First-principles data

* geikielite (MgTiO3) (R-3), (11-20) surface, 5.1 Å film: DFT (PBE) ⟨dNN⟩ 1.894 angstrom, vertical distance between the film's topmost and bottommost nuclei 4.228 angstrom, shortest nearest-neighbor distance 1.812 angstrom
* open-framework elemental silicon (Si24), V(Si)^{×} (site 3 of 3), 60-atom cell, from the pure elements: Stillinger-Weber (force field) E_form 2.98 eV
* CdZnS2 (P3m1), Sb(Zn) (site 1 of 2), 1 in 8: DFT (PBEsol) (remark: doubtful: the moment doesn't fit the electron count, so bands are partly filled on this k-mesh) total magnetic moment per cell 0.779 μ_B, largest atomic spin magnetic moment 0.194 μ_B
* sulvanite-type copper tantalum sulfide (P-43m), V(Ta)^{×}, 32-atom cell: DFT (PBEsol) total magnetic moment per cell 1 μ_B, largest atomic spin magnetic moment 0.093 μ_B